IrNiSi4 (R-3m), at 2 GPa by GGA-PBEsol → length of lattice vector a 3.907 Å, density ρ 7.143 g/cm³, average nearest-neighbor distance ⟨dNN⟩ 2.357 Å, mean Ir-site bond distance (CN = 8) 2.426 Å